r²SCAN+rVV10 predicts that Zr-doped Pca21 HfO2, 75% of cation sites, with (100)-layered dopants occupying adjacent cation planes in sequence (Zr24Hf8O64 supercell, cell shape and volume relaxed to zero stress) has a cell volume per cation of 33.69 Å3 and an average polar distortion amplitude per anion, measured from the fluorite positions of 0.288 angstrom. detailed balance with unit sticking on RPBE//rev-vdW-DF2 gives the H2 adsorbate on Rh(111) (remark: the same calculation in rev-vdW-DF2 missed its lab check on binding energies) a log10 of the desorption rate constant in s⁻¹ at 200 °C of 12.0, a log10 of the desorption rate constant in s⁻¹ at 300 °C of 12.3 and a log10 of the desorption rate constant in s⁻¹ at 400 °C of 12.6. r²SCAN on HSE06 geometries gives Mg on Si's site in beta-Si3N4 (P63/m) (charge -1, spin 1/2, about Cs symmetry, nucleus: N with 2 Si at 1.74 Å and 1 Mg at 2.01 Å, with the most spin) a C_Q(¹⁴N) of 4.48 MHz and a site spin magnetisation (Voronoi-cell integration) of 0.684 electrons. LAK on r²SCAN geometries predicts that an O atom (bonded to 2 Ga and 1 Zn; 3.98 Å from the defect) at an O vacancy holding one H (charge -1; as H on metal; the missing O was bonded to 2 In and 1 Ga; nearest metals Ga at 1.8 Å, In at 2.2 Å, Zn at 2.7 Å, Ga at 3.0 Å and In at 3.2 Å) in reduced-density amorphous InGaZnO4 (ρ = 4.75 g cm⁻³) (remark: such values missed their lab check; a learned potential made the glass; it may ionize in a larger cell; metals trap two of the electrons, and in HSE06 such forms are almost never as stable as charge +1) has a C_Q (e²qQ/h) of ¹⁷O of 4.43 MHz. r²SCAN on HSE06 geometries gives an oxygen substitutional on nitrogen (O_N) in h-BN (P63/mmc) (at the measured lattice, charge 0, spin 1/2, about Cs symmetry, nucleus: N with 3 B at 1.44 to 1.45 Å, 3.9 Å from the atom with the most spin, mean of 2 alike) (remark: in a test radical the isotropic part was over 25% off the all-electron value) an isotropic ¹⁴N hfcc of 1.82 MHz and an axial part b of the ¹⁴N hyperfine interaction (A∥ = a_iso + 2b) of 0.25 MHz. DD-PBE0 gives the Cl_O defect in a-In-Zn-O (In/Zn = 2/1) (site: O, original coordination: 4 In (2.07, 2.15, 2.23, 2.52 Å)) (remark: a learned potential made the glass; not checked against measurements; one site in one model; includes a lasting rearrangement of the glass) a reaction energy for filling the oxygen vacancy with ½Cl2 (charge state 0 → +1, Fermi level at the CBM, negative if favorable) of -1.48 eV and a reaction energy for filling the oxygen vacancy with ½Cl2 (charge state +2 → +1, Fermi level at the CBM, negative if favorable) of -2.33 eV. r2SCAN gives interstitial nitrogen (N_i) in Hf2Si (I4/mcm) (remark: not checked against measurements) a defect formation energy relative to the lowest-energy N site at the Hf-rich limit where a native defect becomes spontaneous of 0.36 eV, a defect formation energy relative to the lowest-energy N site at the Si-rich limit where a native defect becomes spontaneous of 0.00 eV and a formation energy relative to the most stable N site, at the midpoint of the chemical potential range of 0.00 eV. r²SCAN+rVV10 predicts that TiI4 adsorbed on clean (100)-oriented TiN surface (in-plane cell area 1.16 nm²) has a closest Ti···N contact, Ti of the molecule to N of the surface of 1.98 angstrom, a closest I···Ti contact, I of the molecule to Ti of the surface of 2.88 angstrom, a percentage elongation of the most stretched Ti-I bond of the adsorbate of 10 % and a total Bader charge of the adsorbed molecule of -0.89 e. r2SCAN predicts that an isolated 1.71 nm thick (0001) slab of Ru (P63/mmc) (8 atomic planes, ordered array of 7.9 H adatoms per nm² on the upper surface, at 300 K, current flow in the [11-20] direction, resolved by projecting onto atom-centered spheres) has a fraction of the ballistic conductance carried by layer 6 from the top of 11.1 %, a fraction of the ballistic conductance carried by layer 7 from the top of 11.6 % and a fraction of the ballistic conductance carried by layer 8 from the top of 16.5 %. r²SCAN+rVV10 predicts that Sb(SiMe3)3 adsorbed on α-cristobalite SiO2(101) with 4.9 single silanols per nm² (non-dissociative adsorption, θ = 0.61 nm⁻²) has a net atoms-in-molecules (Bader) charge on the adsorbate of 0.12 e and a vacuum level shift upon adsorption of -0.51 eV. HSE06-D3(BJ)//r²SCAN+rVV10 predicts that the reaction O-H* + MoO2Cl2 → O-MoO2Cl* + HCl on (0001) face of 4H-SiC with a single OH on every outermost silicon (in-plane cell area 0.98 nm²) (remark: r2SCAN+rVV10 missed its lab check on barriers; a higher saddle may lie on the way; a lower path may exist; on the hexagonally stacked one of this polytype's two terraces) has an E_a from the adsorbed state of 0.66 eV and a TS energy relative to separated reactants of 0.15 eV. HSE06 ΔSCF on r²SCAN geometries predicts that the aluminum-hydrogen pair (Al_Si–H_i) in diamond cubic Si (charge 0, atom: Si with 3 Si at 2.34 to 2.35 Å and 1 Al at 2.38 Å, 2.4 Å from the defect) (remark: such values missed their lab check; one k-point can split like atoms by about 0.3 eV; the frozen core may make Si's shifts 10 to 20% too large) has a Si 2p core-level binding energy shift from the defect-free crystal of -0.46 eV. transition-state theory on PBE0-D3(BJ)//ωB97M-V gives the gas-phase reaction CdH2 → Cd + H2 (remark: not checked against measurements) a decadic logarithm of k∞ in s⁻¹ at a temperature of 200 °C of -17.9, a decadic logarithm of k∞ in s⁻¹ at a temperature of 300 °C of -12.2 and a decadic logarithm of k∞ in s⁻¹ at a temperature of 400 °C of -8.2. PBEsol gives Ba-doped Sr2TiO4 (Ruddlesden-Popper phase, 4 Sr replaced per 4 formula units) (most stable of the configurations tested, unstressed P4/nmm structure) (remark: not checked against measurements) a frequency of the lowest optical mode at Γ in the 28-atom cell without LO-TO splitting of 54 cm⁻¹ and a maximum optical phonon frequency at Γ (28-atom cell, LO–TO splitting neglected) of 765 cm⁻¹. transition-state theory on rev-vdW-DF2 on r²SCAN+rVV10 geometries predicts that one He atom on free-standing monolayer h-BN with a four-atom hole (one N and its three neighbours) whose 6 rim atoms are replaced by O (remark: not checked against measurements; rough, by a factor of ten or more; no tunnelling) has a per-pore rate of crossing the membrane barrier as log₁₀(r/s⁻¹), from the free gas at 25 °C and 1 bar of 4.7 and a per-pore rate of crossing the membrane barrier as log₁₀(r/s⁻¹), from the free gas at 400 °C and 1 bar of 6.2. r2SCAN gives monoclinic HfO2, space group P21/c, doped with dysprosium (18.8% of cation sites) and containing 4.69% compensating oxygen vacancies (zero external stress, random alloy modelled by one Hf26Dy6O61 SQS) (remark: not checked against measurements) a tr(ε_∞)/3 of 4.38. r2SCAN gives F_O in amorphous In-Ga-Zn-O (In:Ga:Zn = 10:1:1) (site: O, original coordination: 4 In (2.09, 2.15, 2.26, 2.42 Å)) (remark: a learned potential made the glass; not checked against measurements; one site in one model) a reaction energy for filling the oxygen vacancy with ½F2 (charge state 0 → +1, Fermi level at the CBM, negative if favorable) of -4.84 eV and a reaction energy for filling the oxygen vacancy with ½F2 (charge state +2 → +1, Fermi level at the CBM, negative if favorable) of -4.25 eV. PBE0-D3(BJ)//ωB97X-D3(BJ) gives the gas-phase oxidative addition NbCp(CO)3 + Si2H6 → Nb(SiH3)2Cp(CO)3 (remark: the same calculation in ωB97M-V missed its lab check on activation energies) an activation enthalpy at 298 K relative to the separated reactants on the singlet surface of -33.9 kJ mol⁻¹. RPBE gives Ru2Al3 (I4/mmm) (remark: not checked against measurements) an electron-phonon coupling constant λ of 0.171, a transport electron-phonon coupling constant λ_tr along a of 0.159, a transport electron-phonon coupling constant λ_tr along c of 0.193 and an Allen-Dynes logarithmic average phonon frequency of 22.8 meV. r²SCAN+rVV10 predicts that Ce-doped polar orthorhombic ZrO2 (Pca2₁) with Ce on 6.25% of cation sites (uniform switching through the tetragonal structure, (001) film, ε_biax = -2%, one quasirandom Zr30Ce2O64 cell) has a mean anion–cation relative displacement of 0.587 angstrom and a Z* of an anion averaged over its travel of -2.04 e. scalar-relativistic MP2 predicts that a single gas-phase pair of neutral Mg atoms (lowest state identified, atoms colliding head-on, vs. initial relative kinetic energy) (remark: not checked against measurements) has a turning-point distance for a collision energy of 1000 eV of 0.346 angstrom and a turning-point distance for a collision energy of 3000 eV of 0.2116 angstrom. r2SCAN gives hydrogen interstitial (H_i) in amorphous In-Zn oxide with In:Zn = 1:3 (charge +1 (hydroxyl), O–Zn bond lengths 1.94, 1.98 and 2.04 Å, H to next O 1.52 Å) (remark: a learned potential made the glass; this method's wavenumbers just missed their lab check) a harmonic O–H bond-stretching wavenumber of 2557 cm⁻¹, an O-H bond length of 1.026 angstrom and a H Bader charge of 0.63 e. r²SCAN+rVV10 predicts that 1T-PtSe2 (monolayer, free-standing), defect: Hf adatom (remark: the same atoms are lower as another defect; such values missed their lab check) has a (0/+) CTL above the VBM of 0.11 eV, a (0/+) CTL below the CBM of 1.46 eV and a position of the +1/0 defect transition level relative to E_vac of -5.84 eV. r²SCAN+rVV10 with PBEsol's Born charges and ε∞ predicts that the layered Ruddlesden-Popper perovskite Sr3Ti2O7 (single-domain (001) film, +0.5% epitaxial strain, I4/mmm phase, parent Ruddlesden-Popper axes a ≤ b, T = 0 K, fixed strain) (remark: this method missed its lab check) has a relative permittivity normal to the film between −1 and +1 MV/cm of 26.8, an induced out-of-plane polarisation at a field of 1 MV/cm of 2.28 μC cm⁻² and an ESD (1 MV/cm, field normal to film) of 1.14 J/cm³.